DFT results

Ti2CoNi2Si10 (space group R-3m), neutral Si vacancy (next to 3 Ni, 6 Si and 1 Ti), 45-atom cell, from the pure elements by DFT-PBEsol -> defect formation energy 1.93 eV
InGa6Sb7 (space group P1, No. 1), neutral gallium-site vacancy (site 3 of 6), supercell size: 28 atoms, reference: pure elements by DFT-HSE06 (remark: doubtful: it includes the strain energy of another functional's geometry) -> defect formation energy 2.90 eV
PbSn5Se6 (space group C2/m), neutral F interstitial, 36-atom cell, from the pure elements by DFT-PBEsol -> defect formation energy -2.26 eV
Y4RuIr (space group C2/c, No. 15), neutral yttrium-site vacancy (12-fold site), supercell size: 24 atoms, reference: pure elements by r2SCAN+SOC (remark: doubtful: it includes the strain energy of another functional's geometry) -> defect formation energy 2.42 eV
SrPtNiGa2 (space group P4/nmm, No. 129), neutral nickel-site vacancy, supercell size: 30 atoms, reference: pure elements by r2SCAN+rVV10 -> defect formation energy 0.50 eV
RhCo2Pt (space group P4/mmm, No. 123), neutral hydrogen interstitial, supercell size: 32 atoms, reference: pure elements by optPBE-vdW (remark: doubtful: it includes the strain energy of another functional's geometry) -> defect formation energy 0.52 eV
La2Zr2O5Te2 (space group I4/mmm, No. 139), neutral lanthanum on the zirconium site, supercell size: 33 atoms, reference: pure elements by MACE-MPA-0 (machine-learned potential) -> defect formation energy -0.75 eV
Mg3InAlN4 (space group Cc, No. 9), neutral nitrogen-site vacancy (next to 1 Al, 1 In and 4 Mg), supercell size: 36 atoms, reference: pure elements by DFT-PBEsol -> defect formation energy 2.28 eV